First-principles data

PBE0-D3(BJ)//ωB97X-D3(BJ) run on the gas-phase dissociative ionization e⁻ + n-C3F7I → CF3CF2CFI + F⁺ + 2 e⁻, parent molecule: heptafluoro-1-iodopropane finished: minimum energy thermochemically required for the reaction at 0 K = 22.07 eV
r²SCAN+rVV10 run on zinc-blende InSb (F-43m), interstitial Fe finished: nearest-neighbour distance dNN of Fe (neighbour: Sb), charge +2 = 2.75 angstrom, nearest-neighbour distance dNN of Fe (neighbour: Sb), charge +1 = 2.67 angstrom
HSE06 (partly with r²SCAN force constants) + T-matrix and Boltzmann transport run on 4H-SiC (P63mc), W on C's site, 4H polytype, hexagonal (h) C site, neutral, W relaxed off the site, like an interstitial beside a vacancy, 1e20 defects/cm³, averaged over directions (remark: the same calculation in r2SCAN missed its lab check; from a small supercell, whose images affect the defect strongly) finished: relative reduction in κph (300 K) = 78 %, defect-induced thermal resistivity at room temperature = 7.4 m K/kW
r²SCAN+rVV10 run on SiMe3(NMe2) adsorbed on TiN(111), with a full layer of O in the places of the next N, and H on one O in three, coverage 1.08 per nm², intact (remark: an idealized termination) finished: adsorption-induced deformation energy of the surface = 0.29 eV, ΔE_def of the adsorbate = 0.10 eV, interaction energy of adsorbate and substrate frozen in their adsorbed geometries = -1.59 eV, non-local dispersion part of the adsorption energy = -0.54 eV
HSE06 on r²SCAN geometries run on amorphous InGaZnO4 (cooled at 3 K/ps), O atom (bonded to 1 In, 1 Ga and 2 Zn; 3.48 Å from the defect) at interstitial H (charge -1; as a hydroxyl; nearest metals Zn at 2.3 Å, Zn at 2.5 Å, In at 2.6 Å, In at 2.6 Å and Ga at 3.0 Å) (remark: such values missed their lab check; a learned potential made the glass; it may ionize in a larger cell; metals trap two of the electrons, and in HSE06 such forms are almost never as stable as charge +1) finished: nuclear quadrupole coupling constant C_Q of ¹⁷O = -4.34 MHz
r²SCAN+rVV10 run on CoCp2 adsorbed on amorphous SiO2 with 4.1 Si-CH3 per nm², coverage 0.69 per nm², intact (remark: one small patch, and a learned potential made the glass) finished: d_min(H_ads···O_surf), nonbonded = 2.40 angstrom, largest change in Co–C bond distance upon adsorption = -0.051 angstrom, largest Δd(C-C) on adsorption = 0.026 angstrom
r²SCAN+rVV10 run on a 5-atom Sn cluster on bare MgO(100), lowest flat-lying form (remark: the flat form isn't level) finished: shortest Sn-Sn distance in the cluster = 2.70 angstrom, shortest bond length to surface O = 2.32 angstrom, net atomic charge summed over the cluster, Bader method = -0.25 e, cluster net spin magnetic moment from Hirshfeld analysis = 0.0 μ_B, cluster–support adhesion energy, E_adh (gas-phase cluster fixed in the adsorbed geometry as reference, positive for binding) = 2.73 eV
r²SCAN-D4/SMD//B3LYP-D4 run on Ge-Te bond breaking by OH⁻(aq) in GeTe modeled as a GeH₂(OH)-TeGeH₃ cluster, 1 M etchant, 3 more waters treated explicitly, associative channel, distinct from the lowest-lying path found (remark: this method missed its lab check) finished: Gibbs energy of activation at 25 °C taken as the largest increase from the reactants or any preceding minimum = 42.7 kJ/mol